Simulation summary

formula, symmetry, system, method, remark, result
In2GaF5, C2/c, Ga self-interstitial, r2SCAN+rVV10 with HSE06 band edges, -, transition level above valence band (+3/+1) 0.64 eV; transition level below conduction band (+3/+1) 2.28 eV; transition level above valence band (+1/0) 1.96 eV; transition level below conduction band (+1/0) 0.95 eV; transition level above valence band (0/-1) 2.01 eV; transition level below conduction band (0/-1) 0.90 eV
AgSbO(SeO3)2(110) slab, Cmcm, "terminated by O over half a layer of Ag, Se and 3 O", r2SCAN+rVV10, -, surface energy 0.5 J/m2
Ta2Ni3S8, Pbam, Ta vacancy, r2SCAN with HSE06 band edges, further charges may be stable, zero phonon line (hole capture at charge -1) 0.83 eV; relaxation energy (hole capture at charge -1) 0.05 eV; emission peak if radiative (hole capture at charge -1) 0.78 eV; emission width at 300 K (hole capture at charge -1) 0.12 eV
Nb5Mn3(100) slab, P4/mmm, terminated by half a layer of Nb2Mn2 over Nb3Mn, r2SCAN, -, tensile surface stress averaged over directions 2.6 N/m
Cu2BeSiSe4(001) slab, I-42m, terminated by half a layer of Cu over 2 Se, r2SCAN, -, surface energy 0.5 J/m2
1T-hafnium disulphide, P-3m1, S self-interstitial, r2SCAN+rVV10 with HSE06 band edges, -, zero phonon line (electron capture at charge +1) 1.69 eV; relaxation energy (electron capture at charge +1) 1.01 eV; emission peak if radiative (electron capture at charge +1) 0.68 eV; emission width at 300 K (electron capture at charge +1) 0.54 eV
LaCuMgFeO6, Pc, "(010) surface, ending in 2 O over MgO, from the bulk band edges", HSE06, -, ionization energy 7.6 eV
RbNa2BO3, Pmmn, Cr substitutional on Na, r2SCAN with HSE06 band edges, -, emission width at 300 K (electron capture at charge +2) 0.84 eV
lithium orthothioborate, Pnma, "Li self-interstitial, at the defect's most favorable μ limit", r2SCAN with HSE06 band edges, further charges may be stable, formation energy with Fermi level at valence band top (charge +1) -1.09 eV; formation energy with Fermi level at valence band top (charge -1) 5.88 eV
AgInP2Se6, P-31c, "vacant Ag site, at the defect's most favorable μ limit", r2SCAN+rVV10 with HSE06 band edges, further charges may be stable, formation energy with Fermi level in mid gap -0.05 eV
SrLaCrO4(100) slab, I4mm, "terminated by SrLaCrO4 over SrLaCrO4, from the bulk band edges", HSE06, -, electron affinity 0.6 eV
Pd4Ge, Cmmm, "(001) surface, ending in Pd2Ge over 2 Pd", r2SCAN, -, work function 5.0 eV
holmium hexaboride(111) slab, Pm-3m, terminated by 3 B over Ho, r2SCAN, -, outer atoms move out from slab middle (B) -0.11 Å
ScGa7N8(001) slab, Cm, "terminated by Ga2N2 over ScGaN2, from the bulk band edges", r2SCAN, -, electron affinity 3.8 eV
Ti3As(001) slab, P42/n, terminated by As (out of TiAs) over Ti (out of TiAs) and Ti, r2SCAN, -, moment within spheres of topmost atoms (Ti) 0.86 μB
Ba3SrMo4O16, P1, "(011) surface, ending in 2 O over 2 O and BaSrMo2, from the bulk band edges", r2SCAN, -, ionization energy 7.5 eV